Computed values

Ti$_2$V$_2$CN(100) surface (space group C2/m, #12), film 6.8 angstroms in thickness | optB88-vdW | magnetic moment per atom: 0.1 μB/atom
α-Sr$_2$VO$_4$(001) surface, film 12.6 angstroms in thickness | HSE | magnetic moment per atom: 0.1 μB/atom
MnP, (100) film, about 8 Å thick, with Te for the outermost P | DFT-LDA | magnetic moment per atom: 0.8 μB/atom
MnBiInTe$_4$ (space group R3m, #160) | PBE+D3(BJ) | magnetic moment per atom: 0.7 μB/atom